Computed values

binary-encounter-Bethe (BEB) theory on Hartree-Fock orbitals with an ωB97M-V threshold predicts that gaseous IrBr (name: iridium monobromide) (remark: not checked against measurements; Hartree-Fock's electronic state may differ from DFT's) has a total electron-impact ionization cross section at 10 eV of 0.109 Å², a total electron-impact ionization cross section at 12 eV of 0.933 Å², a total electron-impact ionization cross section at 15 eV of 2.64 Å², a total electron-impact ionization cross section at 20 eV of 5.17 Å², a total electron-impact ionization cross section at 30 eV of 8.10 Å² and a total electron-impact ionization cross section at 50 eV of 10.1 Å². binary-encounter-Bethe (BEB) theory on Hartree-Fock orbitals with an ωB97M-V threshold predicts that gaseous GeCpMe3 (name: (cyclopentadienyl)trimethylgermane) (remark: not checked against measurements) has a total electron-impact ionization cross section at 10 eV of 0.526 Å², a total electron-impact ionization cross section at 12 eV of 1.46 Å², a total electron-impact ionization cross section at 15 eV of 3.47 Å², a total electron-impact ionization cross section at 20 eV of 8.58 Å², a total electron-impact ionization cross section at 30 eV of 16.0 Å² and a total electron-impact ionization cross section at 50 eV of 22.0 Å². binary-encounter-Bethe (BEB) theory on Hartree-Fock orbitals with an ωB97M-V threshold predicts that gaseous GaCl(NEtMe) (name: chloro(ethylmethylamido)gallium) (remark: not checked against measurements) has a total electron-impact ionization cross section at 10 eV of 0.251 Å², a total electron-impact ionization cross section at 12 eV of 0.731 Å², a total electron-impact ionization cross section at 15 eV of 2.27 Å², a total electron-impact ionization cross section at 20 eV of 5.80 Å², a total electron-impact ionization cross section at 30 eV of 10.9 Å² and a total electron-impact ionization cross section at 50 eV of 15.1 Å². binary-encounter-Bethe (BEB) theory on Hartree-Fock orbitals with an ωB97M-V threshold predicts that gaseous CoBr (name: cobalt monobromide) (remark: not checked against measurements; its ionization threshold is unsure; Hartree-Fock's electronic state may differ from DFT's) has a total electron-impact ionization cross section at 10 eV of 0.197 Å², a total electron-impact ionization cross section at 12 eV of 0.810 Å², a total electron-impact ionization cross section at 15 eV of 2.20 Å², a total electron-impact ionization cross section at 20 eV of 4.01 Å², a total electron-impact ionization cross section at 30 eV of 6.07 Å² and a total electron-impact ionization cross section at 50 eV of 7.41 Å². binary-encounter-Bethe (BEB) theory on Hartree-Fock orbitals with an ωB97M-V threshold gives gaseous Y(SH)3 (name: tris(sulfanyl)yttrium) (remark: not checked against measurements; Hartree-Fock's electronic state may differ from DFT's) a total electron-impact ionization cross section at 10 eV of 0.0314 Å², a total electron-impact ionization cross section at 12 eV of 1.31 Å², a total electron-impact ionization cross section at 15 eV of 4.03 Å², a total electron-impact ionization cross section at 20 eV of 8.24 Å², a total electron-impact ionization cross section at 30 eV of 12.9 Å² and a total electron-impact ionization cross section at 50 eV of 16.0 Å². binary-encounter-Bethe (BEB) theory on Hartree-Fock orbitals with an ωB97M-V threshold gives gaseous InMe2(hfac) (name: (hexafluoroacetylacetonato)dimethylindium) (remark: not checked against measurements) a total electron-impact ionization cross section at 10 eV of 0.0694 Å², a total electron-impact ionization cross section at 12 eV of 0.459 Å², a total electron-impact ionization cross section at 15 eV of 1.48 Å², a total electron-impact ionization cross section at 20 eV of 4.76 Å², a total electron-impact ionization cross section at 30 eV of 11.9 Å² and a total electron-impact ionization cross section at 50 eV of 19.9 Å². binary-encounter-Bethe (BEB) theory on Hartree-Fock orbitals with an ωB97M-V threshold gives gaseous MoH3 (name: molybdenum trihydride) (remark: not checked against measurements; Hartree-Fock's electronic state may differ from DFT's) a total electron-impact ionization cross section at 10 eV of 0.102 Å², a total electron-impact ionization cross section at 12 eV of 0.349 Å², a total electron-impact ionization cross section at 15 eV of 1.66 Å², a total electron-impact ionization cross section at 20 eV of 3.48 Å², a total electron-impact ionization cross section at 30 eV of 5.49 Å² and a total electron-impact ionization cross section at 50 eV of 6.68 Å². binary-encounter-Bethe (BEB) theory on Hartree-Fock orbitals with an ωB97M-V threshold predicts that gaseous AsH2(SH) (name: (sulfanyl)arsine) (remark: not checked against measurements) has a total electron-impact ionization cross section at 10 eV of 0.126 Å², a total electron-impact ionization cross section at 12 eV of 0.942 Å², a total electron-impact ionization cross section at 15 eV of 2.30 Å², a total electron-impact ionization cross section at 20 eV of 4.64 Å², a total electron-impact ionization cross section at 30 eV of 7.36 Å² and a total electron-impact ionization cross section at 50 eV of 9.03 Å². binary-encounter-Bethe (BEB) theory on Hartree-Fock orbitals with an ωB97M-V threshold predicts that gaseous SiCl2(SMe) (name: dichloro(methanethiolato)silicon) (remark: not checked against measurements) has a total electron-impact ionization cross section at 10 eV of 0.262 Å², a total electron-impact ionization cross section at 12 eV of 0.755 Å², a total electron-impact ionization cross section at 15 eV of 2.36 Å², a total electron-impact ionization cross section at 20 eV of 6.00 Å², a total electron-impact ionization cross section at 30 eV of 10.9 Å² and a total electron-impact ionization cross section at 50 eV of 14.7 Å². binary-encounter-Bethe (BEB) theory on Hartree-Fock orbitals with an ωB97M-V threshold gives gaseous SiH(NiPr2) (name: (diisopropylamido)hydridosilicon) (remark: not checked against measurements) a total electron-impact ionization cross section at 10 eV of 0.596 Å², a total electron-impact ionization cross section at 12 eV of 1.43 Å², a total electron-impact ionization cross section at 15 eV of 3.25 Å², a total electron-impact ionization cross section at 20 eV of 7.93 Å², a total electron-impact ionization cross section at 30 eV of 14.8 Å² and a total electron-impact ionization cross section at 50 eV of 20.4 Å². binary-encounter-Bethe (BEB) theory on Hartree-Fock orbitals with an ωB97M-V threshold gives gaseous TeHPh (name: hydrido(phenyl)tellurium) (remark: not checked against measurements) a total electron-impact ionization cross section at 10 eV of 0.805 Å², a total electron-impact ionization cross section at 12 eV of 2.21 Å², a total electron-impact ionization cross section at 15 eV of 4.51 Å², a total electron-impact ionization cross section at 20 eV of 8.35 Å², a total electron-impact ionization cross section at 30 eV of 13.6 Å² and a total electron-impact ionization cross section at 50 eV of 17.5 Å². binary-encounter-Bethe (BEB) theory on Hartree-Fock orbitals with an ωB97M-V threshold predicts that gaseous RuH(CO)3 (name: tricarbonylhydridoruthenium) (remark: not checked against measurements; Hartree-Fock's electronic state may differ from DFT's) has a total electron-impact ionization cross section at 10 eV of 0.0932 Å², a total electron-impact ionization cross section at 12 eV of 0.568 Å², a total electron-impact ionization cross section at 15 eV of 1.71 Å², a total electron-impact ionization cross section at 20 eV of 3.73 Å², a total electron-impact ionization cross section at 30 eV of 7.77 Å² and a total electron-impact ionization cross section at 50 eV of 11.5 Å². binary-encounter-Bethe (BEB) theory on Hartree-Fock orbitals with an ωB97M-V threshold predicts that gaseous Ti(CH2SiMe3)Cl3 (name: trichloro(trimethylsilylmethyl)titanium) (remark: not checked against measurements; Hartree-Fock's electronic state may differ from DFT's) has a total electron-impact ionization cross section at 10 eV of 0.00176 Å², a total electron-impact ionization cross section at 12 eV of 0.240 Å², a total electron-impact ionization cross section at 15 eV of 2.28 Å², a total electron-impact ionization cross section at 20 eV of 8.57 Å², a total electron-impact ionization cross section at 30 eV of 17.2 Å² and a total electron-impact ionization cross section at 50 eV of 24.3 Å². binary-encounter-Bethe (BEB) theory on Hartree-Fock orbitals with an ωB97M-V threshold gives gaseous GeH2(AsH3) (name: (arsine)dihydridogermanium) (remark: not checked against measurements) a total electron-impact ionization cross section at 10 eV of 0.613 Å², a total electron-impact ionization cross section at 12 eV of 1.47 Å², a total electron-impact ionization cross section at 15 eV of 3.09 Å², a total electron-impact ionization cross section at 20 eV of 5.66 Å², a total electron-impact ionization cross section at 30 eV of 8.64 Å² and a total electron-impact ionization cross section at 50 eV of 10.2 Å². binary-encounter-Bethe (BEB) theory on Hartree-Fock orbitals with an ωB97M-V threshold gives gaseous ScH(OMe)2 (name: hydridodimethoxoscandium) (remark: not checked against measurements; Hartree-Fock's electronic state may differ from DFT's) a total electron-impact ionization cross section at 10 eV of 0.107 Å², a total electron-impact ionization cross section at 12 eV of 0.564 Å², a total electron-impact ionization cross section at 15 eV of 1.92 Å², a total electron-impact ionization cross section at 20 eV of 4.44 Å², a total electron-impact ionization cross section at 30 eV of 8.28 Å² and a total electron-impact ionization cross section at 50 eV of 11.5 Å². binary-encounter-Bethe (BEB) theory on Hartree-Fock orbitals with an ωB97M-V threshold predicts that gaseous NMe3 (name: trimethylamine) (remark: not checked against measurements) has a total electron-impact ionization cross section at 10 eV of 0.256 Å², a total electron-impact ionization cross section at 12 eV of 0.581 Å², a total electron-impact ionization cross section at 15 eV of 1.25 Å², a total electron-impact ionization cross section at 20 eV of 3.46 Å², a total electron-impact ionization cross section at 30 eV of 6.98 Å² and a total electron-impact ionization cross section at 50 eV of 10.1 Å². binary-encounter-Bethe (BEB) theory on Hartree-Fock orbitals with an ωB97M-V threshold predicts that gaseous Te(OMe) (name: methoxotellurium) (remark: not checked against measurements) has a total electron-impact ionization cross section at 10 eV of 0.444 Å², a total electron-impact ionization cross section at 12 eV of 1.19 Å², a total electron-impact ionization cross section at 15 eV of 2.37 Å², a total electron-impact ionization cross section at 20 eV of 4.27 Å², a total electron-impact ionization cross section at 30 eV of 6.94 Å² and a total electron-impact ionization cross section at 50 eV of 8.88 Å². binary-encounter-Bethe (BEB) theory on Hartree-Fock orbitals with an ωB97M-V threshold gives gaseous BMe3(PH3) (name: trimethyl(phosphine)boron) (remark: not checked against measurements) a total electron-impact ionization cross section at 10 eV of 0.0227 Å², a total electron-impact ionization cross section at 12 eV of 0.562 Å², a total electron-impact ionization cross section at 15 eV of 2.02 Å², a total electron-impact ionization cross section at 20 eV of 5.84 Å², a total electron-impact ionization cross section at 30 eV of 11.1 Å² and a total electron-impact ionization cross section at 50 eV of 15.2 Å². binary-encounter-Bethe (BEB) theory on Hartree-Fock orbitals with an ωB97M-V threshold predicts that gaseous Sn(NHMe)4 (name: tetrakis(methylamido)tin) (remark: not checked against measurements) has a total electron-impact ionization cross section at 10 eV of 0.619 Å², a total electron-impact ionization cross section at 12 eV of 1.66 Å², a total electron-impact ionization cross section at 15 eV of 3.77 Å², a total electron-impact ionization cross section at 20 eV of 8.89 Å², a total electron-impact ionization cross section at 30 eV of 16.6 Å² and a total electron-impact ionization cross section at 50 eV of 23.2 Å². binary-encounter-Bethe (BEB) theory on Hartree-Fock orbitals with an ωB97M-V threshold predicts that gaseous GaMe2(vinyl) (name: dimethyl(vinyl)gallium) (remark: not checked against measurements) has a total electron-impact ionization cross section at 10 eV of 0.0646 Å², a total electron-impact ionization cross section at 12 eV of 0.742 Å², a total electron-impact ionization cross section at 15 eV of 2.03 Å², a total electron-impact ionization cross section at 20 eV of 5.20 Å², a total electron-impact ionization cross section at 30 eV of 9.59 Å² and a total electron-impact ionization cross section at 50 eV of 13.2 Å². binary-encounter-Bethe (BEB) theory on Hartree-Fock orbitals with an ωB97M-V threshold gives gaseous SbH2 (name: antimony dihydride) (remark: not checked against measurements) a total electron-impact ionization cross section at 10 eV of 0.236 Å², a total electron-impact ionization cross section at 12 eV of 0.895 Å², a total electron-impact ionization cross section at 15 eV of 2.09 Å², a total electron-impact ionization cross section at 20 eV of 3.60 Å², a total electron-impact ionization cross section at 30 eV of 5.28 Å² and a total electron-impact ionization cross section at 50 eV of 5.99 Å². binary-encounter-Bethe (BEB) theory on Hartree-Fock orbitals with an ωB97M-V threshold predicts that gaseous MoCl4(OEt) (name: tetrachloro(ethoxo)molybdenum) (remark: not checked against measurements; its ionization threshold is unsure; Hartree-Fock's electronic state may differ from DFT's) has a total electron-impact ionization cross section at 10 eV of 0.0834 Å², a total electron-impact ionization cross section at 12 eV of 0.298 Å², a total electron-impact ionization cross section at 15 eV of 2.17 Å², a total electron-impact ionization cross section at 20 eV of 7.14 Å², a total electron-impact ionization cross section at 30 eV of 14.4 Å² and a total electron-impact ionization cross section at 50 eV of 20.6 Å². binary-encounter-Bethe (BEB) theory on Hartree-Fock orbitals with an ωB97M-V threshold gives gaseous TiCl2(OtBu) (name: (tert-butoxo)dichlorotitanium) (remark: not checked against measurements; Hartree-Fock's electronic state may differ from DFT's) a total electron-impact ionization cross section at 10 eV of 0.316 Å², a total electron-impact ionization cross section at 12 eV of 0.701 Å², a total electron-impact ionization cross section at 15 eV of 2.47 Å², a total electron-impact ionization cross section at 20 eV of 7.16 Å², a total electron-impact ionization cross section at 30 eV of 13.9 Å² and a total electron-impact ionization cross section at 50 eV of 19.6 Å². binary-encounter-Bethe (BEB) theory on Hartree-Fock orbitals with an ωB97M-V threshold gives gaseous ZrHCl2 (name: dichlorohydridozirconium) (remark: not checked against measurements; Hartree-Fock's electronic state may differ from DFT's) a total electron-impact ionization cross section at 10 eV of 0.234 Å², a total electron-impact ionization cross section at 12 eV of 0.477 Å², a total electron-impact ionization cross section at 15 eV of 1.85 Å², a total electron-impact ionization cross section at 20 eV of 4.75 Å², a total electron-impact ionization cross section at 30 eV of 8.14 Å² and a total electron-impact ionization cross section at 50 eV of 10.6 Å².